{"compound": "(001)-oriented Y5AuTe4 surface", "space_group": "#87", "system": "12.1-Å-thick slab", "method": "HSEsol", "work function [eV]": 3.32}
{"compound": "Ti2As", "space_group": "#157", "system": "scandium at the titanium position (12-fold site), on 1 of 18 sublattice sites", "method": "PBEsol", "substitution energy [eV]": 0.05}
{"compound": "KInIBr2", "space_group": "#1", "method": "PBEsol", "remark": "doubtful", "m_e* [m_0]": 0.34}
{"compound": "famatinite Cu3SbS4", "system": "tin at the copper position (site 2 of 2), on 1 of 12 sublattice sites", "method": "r2SCAN", "a-axis lattice constant [Å]": 5.459, "unit-cell parameter c [Å]": 10.90, "mean dopant–neighbour distance over the 4 closest atoms [Å]": 2.448, "per-atom volume change ΔV/V_0 [%]": 4.809}
{"compound": "ordered In0.25Ga0.75P0.75As0.25", "space_group": "#38", "system": "germanium at the gallium position (next to 1 As and 3 P), on 1 of 12 sublattice sites", "method": "SevenNet-l3i5 (machine-learned potential)", "substitution energy [eV]": 0.81}
{"compound": "Ge6SnSe8", "space_group": "#148", "system": "two-dimensional (2D) nanosheet, 2 monolayers", "method": "rVV10", "directional harmonic mean hole mass ⟨1/m_h*⟩⁻¹ [m_0]": 5.977}
{"compound": "double perovskite Sr2AlTaO6", "space_group": "Fm-3m", "system": "Hg substituting for Al, 1 in 4", "method": "PBEsol", "remark": "doubtful", "calculated maximum gap around the Fermi energy [eV]": 2.496}
{"compound": "(110)-oriented Zr4FeCu3 surface", "space_group": "#123", "system": "9.0-Å-thick slab", "method": "PBEsol", "mean distance to the closest neighbouring atom [Å]": 2.621, "slab thickness d between the centres of the outermost atoms [Å]": 6.852, "shortest interatomic distance [Å]": 2.499}